Computed values

rev-vdW-DF2 gives the reaction Ru(cymene)* + O* → Ru(cyclo[C(C(CH3)2)CHCHC(CH3)CHCH])* + OH* on Ru(0001) (cymene: p-cymene) (remark: this method missed its lab check; the barrier may be too low, as DFT didn't follow the whole path) a ΔE‡ from the separately adsorbed reactants of 1.42 eV. r2SCAN+rVV10//rev-vdW-DF2 gives the reaction CH3NC(CH3)N* + O* → CH3C(N)NCH2* + OH* on Cu(111) (remark: the same calculation in rev-vdW-DF2 missed its lab check) a ΔE‡ from the separately adsorbed reactants of 0.84 eV. r2SCAN+rVV10//rev-vdW-DF2 predicts that WBr* + H* → W* + HBr* on W(110) (remark: the same calculation in rev-vdW-DF2 missed its lab check; a lower minimum lies just before the saddle) has a ΔE‡ from the separately adsorbed reactants of 2.84 eV. RPBE//rev-vdW-DF2 predicts that the elementary step CH3C(O)CHC(CH2)O* + O* → CH2C(O)CHC(CH2)O* + OH* on Rh(111) (remark: the barrier may be too low, as DFT didn't follow the whole path) has a ΔE‡ from the separately adsorbed reactants of 0.98 eV. rev-vdW-DF2 gives the reaction Ir(EtCp)(cod)* + H* → Ir(cod)* + EtCpH* on Ir(111) (EtCpH: 1-ethylcyclopentadiene, cod: 1,5-cyclooctadiene) (remark: this method missed its lab check; the path may rise further; only an estimate, as no saddle converged) a ΔE‡ from the separately adsorbed reactants of 0.85 eV. optB88-vdW//rev-vdW-DF2 predicts that the reaction Mo(NH)Cl3* + H* → Mo(NH)Cl2* + HCl* on Mo/N-terminated β-Mo2N(001) (remark: the same calculation in rev-vdW-DF2 missed its lab check; the program warned about an electronic state; the saddle is mainly another motion than the bond's breaking) has a ΔE‡ from the separately adsorbed reactants of 2.67 eV. RPBE//rev-vdW-DF2 predicts that *AlH(CH3)2 + *TaI5 → *AlH(CH3)2I + *TaI4 on Al-terminated Al3Ta(110) (remark: only an estimate, as no saddle converged) has a ΔE‡ from the separately adsorbed reactants of 0.91 eV. RPBE//rev-vdW-DF2 predicts that RhF2* + H* -> RhF* + HF* on Al/Rh-terminated RhAl (110) (remark: only an estimate, as no saddle converged; further bonds break past the saddle) has a ΔE‡ from the separately adsorbed reactants of 1.38 eV. r2SCAN+rVV10//rev-vdW-DF2 gives the bimolecular surface reaction of MoO2Br2 and AlH2 adsorbates to AlH2Br and MoO2Br adsorbates on the (110) face of molybdenum (remark: the same calculation in rev-vdW-DF2 missed its lab check; only an estimate, as no saddle converged) a ΔE‡ from the separately adsorbed reactants of 0.86 eV. RPBE//rev-vdW-DF2 predicts that the reaction Cu(P(CH3)3)(Cp)* + H* → Cu(P(CH3)3)* + CpH* on Al-terminated θ-CuAl2(001) (remark: only an estimate, as no saddle converged) has a ΔE‡ from the separately adsorbed reactants of 0.32 eV. optB88-vdW//rev-vdW-DF2 predicts that the reaction H2* + Cl* → HCl* + H* on Si-terminated TaSi2(10-12) (remark: the same calculation in rev-vdW-DF2 missed its lab check) has a ΔE‡ from the separately adsorbed reactants of 1.15 eV. r2SCAN+rVV10//rev-vdW-DF2 predicts that the reaction Ti(CH3CH(CH3)O)3(NH)* + H* → Ti(CH3CH(CH3)O)2(NH)* + CH3CH(CH3)OH* on N/Ti-terminated TiN(100) (remark: the same calculation in rev-vdW-DF2 missed its lab check; the saddle is only one stage's, and another may be higher; DFT didn't follow the whole path) has a ΔE‡ from the separately adsorbed reactants of 1.63 eV.